Cl/Al(100) at a coverage of 12.6 atoms/nm², recoil ejection of AlCl from the surface, kick along the outward normal to the group fragment of 1 Al and 1 Cl as a whole with ligands that it shared with its neighbours, which has 4 Al-Al and 1 Cl-Al bonds to the surface and whose Al lies 3.74 Å below the highest atom, 1.27 nm² cell at 0 K, one trajectory after a recoil of 5.922 eV; r2SCAN molecular dynamics; rise of the fragment of 1 Al and 1 Cl (at 13.66 fs): 0.57 Å; rise of the fragment of 1 Al and 1 Cl (at 27.33 fs): 1.07 Å; rise of the fragment of 1 Al and 1 Cl (at 40.22 fs): 1.50 Å; rise of the fragment of 1 Al and 1 Cl (at 59.1 fs): 2.07 Å; rise of the fragment of 1 Al and 1 Cl (at 74.43 fs): 2.50 Å; rise of the fragment of 1 Al and 1 Cl (at 94.52 fs): 3.04 Å